First-principles data

When the reaction Ir(C2H4)2(acac)* → Ir(CH3C(O)CHC(CH2)O)(C2H4)2* + H* on Ir(100) (acac: acetylacetonate) is calculated with rev-vdW-DF2 (remark: it probably has a faster way to split), the length of the breaking C-H bond in the transition state is 1.37 Å, the transition-state imaginary-mode wavenumber with immobile slab atoms, sign dropped is 536 cm-1, the net Bader charge on the adsorbate in the activated complex is -0.20 e and the zero-point energy contribution to the forward activation barrier is -0.15 eV.
When CH<sub>3</sub>CH(CH<sub>3</sub>)OH* → CH<sub>3</sub>CH(CH<sub>2</sub>)OH* + H* on acac-precovered Ru(0001) (2.5 acac/nm²) (1.59 nm² cell, acac: acetylacetonate) is calculated with rev-vdW-DF2, the length of the breaking C-H bond in the transition state is 1.55 Å, the transition-state imaginary-mode wavenumber with immobile slab atoms, sign dropped is 795 cm-1, the net Bader charge on the adsorbate in the activated complex is -0.14 e and the zero-point energy contribution to the forward activation barrier is -0.16 eV.
When the surface reaction CH<sub>2</sub>CHCHCH* + O* ⟶ CH<sub>2</sub>CHCCH* + OH* on the Rh(100) slab is calculated with rev-vdW-DF2, the length of the breaking C-H bond in the transition state is 1.44 Å, the transition-state H–O distance for the bond being formed is 1.23 Å, the transition-state imaginary-mode wavenumber with immobile slab atoms, sign dropped is 1551 cm-1, the net Bader charge on the adsorbate in the activated complex is -0.92 e and the zero-point energy contribution to the forward activation barrier is -0.15 eV.